Calculated properties

VNIF3 [P-1]; rVV10; B_0 20 GPa
tetragonal V3Mn [P4/mmm]; LDA; DOS within ~0.2 eV of E_F 0.741 states/eV per atom; average band velocity magnitude at E_F 4.911 10⁵ m/s